Simulation summary

- zinc(II) chloride (P-3m1): r2SCAN density 3.40 g/cm³, energy above competing phases 34 meV/atom, cohesive energy 2.70 eV/atom; vs measured: ZnCl2 (phase not stated): cohesive energy = 789.14 kJ/mol (standard enthalpy of atomisation at 298 K); ZnCl2 (tetragonal): density = 2.907 g/cm³
- SnIn8Hg2Se3S13 (R3m): r2SCAN+rVV10 density 5.41 g/cm³, cohesive energy 3.41 eV/atom
- MnIrGa2 (I4/mmm): r2SCAN density 11.41 g/cm³, energy above competing phases 67 meV/atom, cohesive energy 4.39 eV/atom, states at Fermi level 0.40 per eV per atom
- Ag2BeSiS4 (Pc): r2SCAN+rVV10 density 4.17 g/cm³, energy above competing phases 7 meV/atom, cohesive energy 4.07 eV/atom
- Zn4Ni4CoGe2 (Immm): LDA density 8.88 g/cm³, energy above competing phases 52 meV/atom, states at Fermi level 0.50 per eV per atom
- AlBiSr2S5 (Pnma): r2SCAN+rVV10 density 4.28 g/cm³, energy above competing phases 20 meV/atom, cohesive energy 4.43 eV/atom
- VAl7O12 (R3): r2SCAN+U density 4.11 g/cm³, energy above competing phases 20 meV/atom
- W3Mg2O8 (P63mc): r2SCAN density 8.44 g/cm³, energy above competing phases 24 meV/atom, cohesive energy 6.27 eV/atom
- SrPtO3 (R-3): r2SCAN density 7.80 g/cm³, energy above competing phases 103 meV/atom, cohesive energy 4.82 eV/atom
- Zn5BeP4 (Pmmn): r2SCAN density 4.40 g/cm³, energy above competing phases 20 meV/atom, cohesive energy 2.74 eV/atom
- CuGe2As3 (Cc): r2SCAN density 5.46 g/cm³, energy above competing phases -12 meV/atom, cohesive energy 3.44 eV/atom, states at Fermi level 0.03 per eV per atom
- WNaO3 (Cmcm): r2SCAN density 7.19 g/cm³, energy above competing phases 43 meV/atom, cohesive energy 5.76 eV/atom, states at Fermi level 0.18 per eV per atom
- S12A7 (I-4): r2SCAN density 3.48 g/cm³, energy above competing phases 18 meV/atom, cohesive energy 6.07 eV/atom
- Sc4As2S3 (P-3m1): r2SCAN+rVV10 density 3.72 g/cm³, energy above competing phases 107 meV/atom, cohesive energy 5.42 eV/atom
- Sn3Cu4Sb (P-6m2): r2SCAN+rVV10 density 8.21 g/cm³, energy above competing phases 5 meV/atom, cohesive energy 3.72 eV/atom, states at Fermi level 0.36 per eV per atom
- PdLaAsO (P4/nmm): r2SCAN density 7.47 g/cm³, energy above competing phases -43 meV/atom, cohesive energy 5.50 eV/atom, states at Fermi level 0.37 per eV per atom